Computed values

[PBEsol] AuCu3-type YSn3 in Pm-3m, -1.2% uniaxial strain along [111]: lowest optical phonon at the zone centre (negative if imaginary) = 75.74 cm⁻¹
[r2SCAN] Nb2CGa MAX phase: lowest optical phonon at the zone centre (negative if imaginary) = 82.70 cm⁻¹
[SevenNet-0 (machine-learned potential)] trigonal ordered HgS0.5Se0.5 in #156, -1% equibiaxial strain in (0001): lowest optical phonon at the zone centre (negative if imaginary) = 21.30 cm⁻¹
[SevenNet-l3i5 (machine-learned potential)] orthorhombic ordered Ge0.375Si0.625 in #38, uniaxial ε_[010] = -2.4%, ε⊥ = 0: lowest optical phonon at the zone centre (negative if imaginary) = 89.16 cm⁻¹
[MACE-MPA-0 (machine-learned potential)] cubic ordered BaTe0.75Se0.25 in #221: lowest optical phonon at the zone centre (negative if imaginary) = 40.12 cm⁻¹
[SevenNet-l3i5 (machine-learned potential)] tetragonal ScTa2Fe in #123: lowest optical phonon at the zone centre (negative if imaginary) = 42.29 cm⁻¹
[SevenNet-0 (machine-learned potential)] trigonal ZrMo3N4 in #164: lowest optical phonon at the zone centre (negative if imaginary) = 73.71 cm⁻¹
[SevenNet-l3i5 (machine-learned potential)] Zr2HfSiO8 in Cmmm: lowest optical phonon at the zone centre (negative if imaginary) = 94.99 cm⁻¹
[PBE+D3(BJ)] trigonal InGa3SeS3 in #156, -0.8% equibiaxial strain in (0001): lowest optical phonon at the zone centre (negative if imaginary) = 20.16 cm⁻¹
[r2SCAN] Cs2SnI6 double perovskite: lowest optical phonon at the zone centre (negative if imaginary) = 11.86 cm⁻¹
[PBEsol] cubic Sr2TiSnO6 in #225, in the Ba2TiSnO6 lattice: lowest optical phonon at the zone centre (negative if imaginary) = -119.2 cm⁻¹, mean electronic relative permittivity = 5.053, long-wavelength refractive index (mean over directions) = 2.248, birefringence (extraordinary less ordinary index) = 0.000
[PBEsol] monoclinic YNbO4 in #13: lowest optical phonon at the zone centre (negative if imaginary) = 142.7 cm⁻¹
[optB88-vdW] wurtzite MgTe, -1.5% equibiaxial strain in (0001): lowest optical phonon at the zone centre (negative if imaginary) = 44.86 cm⁻¹
[PBEsol] β-Mg3As2 in P-3m1, +1% biaxial strain in the (10-10) plane: lowest optical phonon at the zone centre (negative if imaginary) = 106.8 cm⁻¹
[PET-OMat-S (machine-learned potential)] rhombohedral LaZnFeO4 in #160: lowest optical phonon at the zone centre (negative if imaginary) = 86.74 cm⁻¹
[PET-OMAD-S+D3(BJ) (machine-learned potential)] rhombohedral HgZnSeTe in #160: lowest optical phonon at the zone centre (negative if imaginary) = 24.89 cm⁻¹